formula  symmetry  system  method  remark  result  measured
ordered Hf0.5Zr0.25Ti0.25O2  I-4  neutral Zr antisite on the Hf site (Zr_Hf) (4-fold site), 24 atoms per supercell, pure elements as reference  GGA-PBEsol  doubtful  defect formation energy 0.30 eV  -
TaGe2  P6222  -  MS2  -  density of states within about 0.2 eV of the Fermi energy 0.384 states/eV per atom  -
Pd4Se3S5  R3  -  GGA-PBE  -  density of states within about 0.4 eV of the Fermi energy 0.581 states/eV per atom  -
Ba2LaTaO6  R-3  neutral Ta self-interstitial (Ta_i), 30-atom simulation cell  r²SCAN  -  displacement d_max of the most displaced host atom 1.644 Å  -
cubic TiC  -  (001)-oriented surface, 6.4 Å thick film  GGA-PBE  -  γ_surf 1.68 J/m²  TiC (Fm-3m): mean surface energy 1.19 J/m² (polycrystal)
ZnSiO3  C2/m  (100)-oriented surface, 11.8 Å thick film  DFT-LDA  -  theoretical E_gap 1.74 eV  -
CaGaGeH  P3m1  (11-20)-oriented surface, 4.2 Å thick film  LAK  doubtful: it includes the strain energy of another functional's geometry  γ_surf 0.72 J/m²  -
GaP  I-4m2  Zn substituting for Ga, under +2.4% of biaxial strain in the (001) plane, 1 in 16  GGA-PBEsol  -  ΔE_sub 0.84 eV  -
TaMo4  I4/m  (110)-oriented surface, 9.9 Å thick film  EAM (force field)  -  γ_surf 2.44 J/m²  -
W6Mo  R-3  (11-20)-oriented surface, 17.9 Å thick film  EAM (force field)  -  γ_surf 3.00 J/m²  -
Cd10Hg2SeSTe10  P1  -  HSE  -  theoretical E_gap 1.13 eV  -
Al2AsP  P-4m2  Se substituting for P, 1 in 8  PBE+D3(BJ)  -  theoretical largest energy gap near the Fermi level 1.375 eV; theoretical HOMO-LUMO gap 0.000 eV  -
PbSb2O6-type SrSb2O6  -  (10-11)-oriented surface, 10.5 Å thick film  GGA-PBEsol  -  ionization potential (IP) 6.93 eV  -
chalcopyrite CuGaSe2  I-42d  (110) surface, 4.0 Å film  PET-OMAD-S (machine-learned potential)  -  γ_surf 0.35 J/m²  -
ScTaGe4  F222  (110)-oriented surface, 6.6 Å thick film  GGA-PBEsol  -  E_vac − EF 4.51 eV  -
Zr3Ti2VC6  C2/m  (010) surface, 4.8 Å film  r²SCAN  -  E_vac − EF 3.49 eV  -